Computed values

formula & space group & system & functional & computed VBM–CBM gap [eV] & experimental value \\
\hline
tetragonal TiMoN & P4/mmm & - & HISS & 0.00 & - \\
cubic Rh$_2$CuPb & Fm$\bar{3}$m & - & PBEsol+SOC & 0.00 & - \\
alpha-Zn$_2$V$_2$O$_7$ & C2/c & -0.5% [001] uniaxial strain & LDA & 2.39 & - \\
rhombohedral K$_3$SbS$_3$ & R3m & - & HSE06 & 3.54 & - \\
tetragonal Sc$_3$GaN$_4$ & I4/mmm & under 2.5 GPa & LDA & 0.41 & - \\
monoclinic LaTe$_2$ & C2/m & +1.5% [100] uniaxial strain & RS-DDH & 0.90 & - \\
L12 NiAu$_3$ & Pm$\bar{3}$m & - & r2SCAN & 0.00 & - \\
tetragonal Cu$_2$ZnSnSe$_2$S$_2$ & P$\bar{4}$2$_1$m & SL with (m, n) = (2, 2) & HSE06 & 0.83 & - \\
CsRbK2I4 & P2/m & at 4 GPa & MGGAC & 5.14 & - \\
ZrS2 & C2/m & - & LDA & 0.70 & ZrS2 (phase not stated): band gap 1.7 eV (bulk) \\
tetragonal MgVPb & P4/nmm & under 4 GPa & HSE06 & 0.00 & - \\
ordered In0.2Ga0.2Al0.6P & R3m & - & HSE06 & 1.84 & - \\
rhombohedral Al$_5$P$_4$Sb & R3m & biaxially strained by -0.5% in the (0001) plane & HSE06 & 0.45 & - \\
LaLiAuAg & R3m & - & HSE06 & 0.00 & - \\
Pt3Zn & I4/mmm & - & r2SCAN & 0.00 & - \\
gurimite (Ba$_3$V$_2$O$_8$) & - & biaxially strained by -1.5% in the (0001) plane & PBEsol & 3.79 & unstrained Ba3V2O8 (rhombohedral, R-3m): optical gap 4.0 eV (fundamental absorption boundary, optical absorption) \\
CsMgAuSe2 & Cmme & - & DD-PBE0 & 3.55 & - \\
tetragonal NiCu$_4$ & I4/m & cell parameters taken from PdCu$_4$ & PBEsol & 0.00 & unstrained Cu0.8Ni0.2 (alloy): band gap 0 eV (metallic, no gap) \\
tetragonal NbCuZn$_2$ & P4/mmm & - & r2SCAN & 0.00 & - \\
monoclinic Ga$_3$AlSbP$_3$ & Pm & cell parameters taken from Ga$_3$AlSbAs$_3$ & HISS & 1.16 & - \\
YTiHfIr2 & I-4m2 & on the lattice of YTiNbIr2 & HSE12 & 0.00 & - \\
monoclinic ZrTi$_2$Se$_3$H$_3$I$_3$ & Cm & - & MS-B86bl & 1.12 & - \\
TiMo2TaSi4 & Pmm2 & +3% uniaxial strain along [010], other dimensions held & HSE06 & 0.00 & - \\
rhombohedral RbCO$_3$ & R$\bar{3}$c & biaxially strained by -3.6% in the (11$\bar{2}$0) plane & LDA & 0.00 & - \\